Calculated properties

Crystal; Symmetry; System; Functional; Remark; Result
FeGeOSe; No. 29; -; HSE06 hybrid DFT; not the ground state; magnetic moment 1.00 μB per atom
Sr2PtZn(1 0 0) surface; No. 11; 5.8 Å film; N12; doubtful: it includes the strain energy of another functional's geometry; surface energy 0.52 J/m²
YPtNi; P-62m; -; r²SCAN+rVV10; -; density of states within about 0.2 eV of the Fermi level 0.532 states/eV per atom
Zr4PtCu; No. 123; substitutional gold on the platinum site, 1 in 4; HSE06 hybrid DFT; -; density of states within about 0.4 eV of the Fermi level 0.521 states/eV per atom
SnTi2Se6; No. 162; -; rev-vdW-DF2; -; bulk modulus 36 GPa
Cu3Sn; I4/mmm; (100) surface, 3.8 Å film; PET-MAD-S 1.6 (machine-learned potential); -; surface energy 1.11 J/m²
MgCoZn12; C2/m; (110) surface, 11.7 Å film; SevenNet-l3i5 (machine-learned potential); -; surface energy 0.75 J/m²
Ti2Ru3Sb2(11-20) surface; No. 160; 4.4 Å film; HSEsol; -; theoretical band gap 0.58 eV
VPtSe3Te; No. 6; -; optB86b-vdW; -; magnetic moment 0.16 μB per atom
Ba2Pd4ZnAs3; No. 115; -; optB88-vdW; -; density of states within about 0.4 eV of the Fermi level 0.501 states/eV per atom
La6Ge3I5; No. 2; -; mBEEF; -; density of states within about 0.4 eV of the Fermi level 0.264 states/eV per atom
UCuSb2; No. 129; -; optB86b-vdW+SOC; -; magnetic moment 0.46 μB per atom